Calculated properties

Calculations on gaseous BaH (name: barium monohydride) with ωB97M-V//ωB97X-D3(BJ) yield a Ba 6s AO contribution to the excess-electron MO (optimized anion) of 77 %, a H 1s AO contribution to the excess-electron MO (optimized anion) of 7 %, a fraction of the relaxed anion's excess-electron orbital outside the occupied free-atom shells of 16 % and an RMS radius of the excess-electron orbital in the relaxed anion of 3.4 Å. With ωB97M-V//ωB97X-D3(BJ), we obtain for gaseous BaI (name: barium monoiodide) a Ba 6s AO contribution to the excess-electron MO (optimized anion) of 88 %, a fraction of the relaxed anion's excess-electron orbital outside the occupied free-atom shells of 9 % and an RMS radius of the excess-electron orbital in the relaxed anion of 3.2 Å.